Formula & Symmetry & Theory & Remark & Result \\
\hline
Cs2GeBr5I & I4mm, no. 107 & PET-OMat-S (machine-learned potential) & - & elastic constant C44 4.04 GPa; highest zone-centre vibration of the computed cell 198.9 cm⁻¹; Poisson's ratio (Hill average) 0.302; longitudinal speed of sound in a polycrystal 1.766 km/s; transverse speed of sound in a polycrystal 0.941 km/s; elastic Debye temperature 91.74 K \\
Cr4Fe5 & I4/mmm & PET-OMat-S (machine-learned potential) & - & elastic constant C44 104.2 GPa; Poisson's ratio (Hill average) 0.262; longitudinal speed of sound in a polycrystal 5.930 km/s; transverse speed of sound in a polycrystal 3.367 km/s; elastic Debye temperature 495.4 K \\
Ti4CrN5 & I4/mmm, no. 139 & MACE-MPA-0 (machine-learned potential) & not the ground state & elastic constant C44 104.0 GPa; Poisson's ratio (Hill average) 0.259; longitudinal speed of sound in a polycrystal 8.773 km/s; transverse speed of sound in a polycrystal 5.005 km/s; elastic Debye temperature 785.1 K \\
Mg3Sc4Al & P4/mmm, no. 123 & PET-MAD-S 1.6 (machine-learned potential) & - & elastic constant C44 64.78 GPa; Poisson's ratio (Hill average) 0.226; longitudinal speed of sound in a polycrystal 6.339 km/s; transverse speed of sound in a polycrystal 3.773 km/s; elastic Debye temperature 442.5 K \\